Computed values

compound  space group  system  theory  work function [eV]
NiPtRu2  Cm  (010) surface, 4.0 Å film  GGA-PBE  4.44
SrAg2  Imma  (110) surface, 8.0 Å film  GGA-PBEsol  3.28